First-principles data

r2SCAN+D3(BJ) run on trigonal V3Sr2BaO9 (space group P-3m1) (remark: doubtful: it includes the strain energy of another functional's geometry) finished: ΔH_mix relative to BaVO3 (Pm-3m) and SrVO3 (Pm-3m) = 12.43 meV atom⁻¹